Simulation summary

PaRu2In in Fm-3m, +0.8% biaxial strain in the (001) plane by PBEsol → volume 18.1 Å³/atom
C7H8N4Te in P2_1, #4, ε_biax = -3% in the (010) plane, all other strains zero by r²SCAN+D3(BJ) (remark: doubtful) → mean electron effective mass 3.84 m_e
UCoGa5 in P4/mmm, #123 by PET-OMat-S (machine-learned potential) (remark: without LO-TO splitting) → highest zone-center phonon frequency 246 cm-1
V2TaC2 in C2/c, #15, keeping the Zr2TaC2 lattice by WC → net magnetic moment 0.16 μB/atom
β-silver gallium oxide, (100) in-plane biaxial strain of -1% by PBEsol → median energy of the optical transitions 3.725 eV, energy relative to the unstrained cell 1.216 meV/atom, mean in-plane stress, positive in tension -1.222 GPa
Ba3NbFe2S9 in P-3m1, #164, P = 2 GPa by r²SCAN → change in volume -2.829 %
Co4Cu5Ni in P2/m, #10, uniaxial [100] strain of +0.8% by EAM (force field) → energy relative to the unstrained cell 0.385 meV/atom, uniaxial stress, positive in tension 1.250 GPa
Y2W in I4/mmm, #139, P = 2 GPa by r²SCAN (remark: without LO-TO splitting) → highest zone-center phonon frequency 183 cm-1
NbSn in I4/mmm, #139 by PBEsol+DMFT → largest lasting moment of a d shell in the paramagnet 0.118 μB, largest instantaneous moment of a d shell 1.729 μB, mass enhancement of the quasiparticles 1.121
V5Mn4Cu in P4/mmm, at 9 GPa by r²SCAN+rVV10 → density of states within about 0.2 eV of the Fermi level 0.498 states/eV per atom
C7H3F2P in P2_1/m, #11 by HSE06+D3(BJ) (remark: doubtful: the cell isn't fully relaxed) → mean electron effective mass 2.46 m_e
CuZnInSe3 in Cm, #8 by MACE-MPA-0 (machine-learned potential) → lowest optical phonon at the zone centre (negative if imaginary) 43.81 cm⁻¹